First-principles data

[r2SCAN+D4] CsRbCa2AsSb (P4mm) (remark: without LO-TO splitting): highest zone-center phonon frequency = 211 cm-1
[rVV10] orthorhombic copper germanate, [010] axis strained uniaxially by -1.5% (remark: not the ground state): net magnetic moment = 0.20 μB/atom